[r2SCAN+rVV10] Ge(100)-(2×1):Cl with Cl–Ge–Ge–Cl dimers, Hf atom (in C8H24HfN4; bonded to 4 N, and to Cl of the surface) of reacted Hf(NMe2)4 (turned into C8H24ClHfN4 (with Cl from the slab, on Ge)), surface coverage 0.78 nm⁻² (remark: other products may be lower): minimum bond distance r_min(Hf–N) = 1.99 Å, longest Hf-N bond distance = 2.46 Å, length of the Hf-Cl bond to the substrate = 2.56 Å, height above the topmost non-hydrogen atom of the adsorbate-free surface = 1.9 Å
[B3LYP-D4/C-PCM] second transition state in the aqueous oxidation of the Si-As bond of SiF3-AsH2 (a cluster model of arsenic-doped silicon) by peracetic acid, 3 further explicit waters, etchant at 1 mol/L, multistep oxidation; at this point: As-O forms, Si-As breaks, O-O breaks and H transfer: r(Si–As_leaving) = 2.469 Å, imaginary-mode frequency νi (magnitude) = 453 1/cm